With HSEsol, we obtain for Tl2SeBr6 (I4/m) a computed band-gap energy of 2.41 eV.
With DFT (r2SCAN), we obtain for yttrium hafnium nitride (Y4HfN4) (I4/m) a formation enthalpy of -1.68 eV/atom.
With DFT (r2SCAN), we obtain for Fe3C (triiron carbide) (P6322) a net magnetization of 1.75 Bohr magnetons per atom. Measurements on Fe3C (cementite, Pnma) find a saturation moment per atom of 1.2 μB (291 K, average per Fe atom at 18 C).
With G0W0@r2SCAN, with spin-orbit coupling where it matters, averaged at 300 K, over all directions, we obtain for NbO(AsO4) (P4/n) a ⟨m_e*⟩ (G₀W₀) of 0.91 mₑ.